Compound; Functional; Remark; Mean phonon scattering rate at 300 K (1.5 THz) [ns⁻¹]; Mean phonon scattering rate at 300 K (2 THz) [ns⁻¹]; Mean phonon scattering rate at 300 K (3 THz) [ns⁻¹]; Mean phonon scattering rate at 300 K (4 THz) [ns⁻¹]; Mean phonon scattering rate at 300 K (6 THz) [ns⁻¹]; Mean phonon scattering rate at 300 K (8 THz) [ns⁻¹]
baddeleyite-type HfO2; HSE06 (partly with r²SCAN force constants) + 3- and 4-phonon and isotope scattering; "not checked against measurements; the host's anharmonic force constants fit less well than usual"; 40; 61; 120; 190; 330; 670